Computed values

Within DD-r2SCAN, the Mg_Hf–Sc_Hf pair in orthorhombic hafnium oxide (space group Pca21, #29) (in its lowest form at each charge) (remark: the pair may not be bound; not checked against measurements) is found to have a relaxation volume (charge -3, Fermi level at the valence band top) of 4.5 Å³, a relaxation volume (charge -3, Fermi level at the conduction band bottom) of -1.0 Å³, a slope of the formation energy with tensile biaxial strain in the (001) plane (charge -3, Fermi level at the valence band top) of -52 meV/% and a slope of the formation energy with tensile strain under uniaxial stress along [100] (charge -3, Fermi level at the valence band top) of 40 meV/%. Within r2SCAN meta-GGA, the S_As–Zn_Ga pair in zinc blende gallium arsenide (space group F-43m, #216) (in its lowest form at each charge) is found to have a relaxation volume (charge 0) of -4.9 Å³, a slope of the formation energy with tensile biaxial strain in the (001) plane (charge 0) of 25 meV/% and a slope of the formation energy with tensile strain under uniaxial stress along [110] (charge 0) of 13 meV/%. The Zn_Sn–H_i pair in rutile tin dioxide (in its lowest form at each charge) was studied in HSE06 hybrid DFT (remark: not checked against measurements), where its relaxation volume (charge 0) equals 4.0 Å³. Within DD-r2SCAN, the Be_Ga–V_Ga pair in hexagonal gallium nitride (in its lowest form at each charge) (remark: the spin is unsure; not checked against measurements) is found to have a relaxation volume (charge -1, Fermi level at the valence band top) of -3.2 Å³, a relaxation volume (charge -1, Fermi level at the conduction band bottom) of -9.3 Å³, a slope of the formation energy with tensile biaxial strain in the (001) plane (charge -1, Fermi level at the valence band top) of 81 meV/%, a slope of the formation energy with tensile strain under uniaxial stress along [100] (charge -1, Fermi level at the valence band top, minimum over orientations) of 9 meV/% and a slope of the formation energy with tensile strain under uniaxial stress along [100] (charge -1, Fermi level at the valence band top, maximum over orientations) of 41 meV/%. Within HSE06 hybrid DFT, C on Si's site next to N on C's site in 4H-SiC (space group P63mc) (in its lowest form at each charge) (remark: not checked against measurements) is found to have a relaxation volume (charge +1, Fermi level at the valence band top) of -8.7 Å³, a relaxation volume (charge +1, Fermi level at the conduction band bottom) of -8.3 Å³, a slope of the formation energy with tensile biaxial strain in the (001) plane (charge +1, Fermi level at the valence band top) of 122 meV/%, a slope of the formation energy with tensile strain under uniaxial stress along [100] (charge +1, Fermi level at the valence band top, minimum over orientations) of -3 meV/% and a slope of the formation energy with tensile strain under uniaxial stress along [100] (charge +1, Fermi level at the valence band top, maximum over orientations) of 150 meV/%. Within r2SCAN meta-GGA, the Au_Si–Li_i pair in diamond cubic silicon (in its lowest form at each charge) (remark: the spin is unsure) is found to have a relaxation volume (charge 0) of 8.9 Å³, a slope of the formation energy with tensile biaxial strain in the (001) plane (charge 0) of -68 meV/%, a slope of the formation energy with tensile strain under uniaxial stress along [110] (charge 0, minimum over orientations) of -60 meV/% and a slope of the formation energy with tensile strain under uniaxial stress along [110] (charge 0, maximum over orientations) of -3 meV/%. Within DD-r2SCAN, Cr on In's site in zinc-blende InP (space group F-43m) (in its lowest form at each charge) is found to have a relaxation volume (charge +1, Fermi level at the valence band top) of -11.9 Å³, a relaxation volume (charge +1, Fermi level at the conduction band bottom) of 2.1 Å³, a slope of the formation energy with tensile biaxial strain in the (001) plane (charge +1, Fermi level at the valence band top) of 48 meV/% and a slope of the formation energy with tensile strain under uniaxial stress along [110] (charge +1, Fermi level at the valence band top) of 24 meV/%. Within r2SCAN meta-GGA, the Hf_Si–F_i pair in alpha-quartz silica (in its lowest form at each charge) (remark: not checked against measurements) is found to have a relaxation volume (charge -1, Fermi level at the valence band top) of 43.3 Å³, a relaxation volume (charge -1, Fermi level at the conduction band bottom) of 28.4 Å³, a slope of the formation energy with tensile biaxial strain in the (001) plane (charge -1, Fermi level at the valence band top) of -236 meV/%, a slope of the formation energy with tensile strain under uniaxial stress along [100] (charge -1, Fermi level at the valence band top, minimum over orientations) of -139 meV/% and a slope of the formation energy with tensile strain under uniaxial stress along [100] (charge -1, Fermi level at the valence band top, maximum over orientations) of -60 meV/%.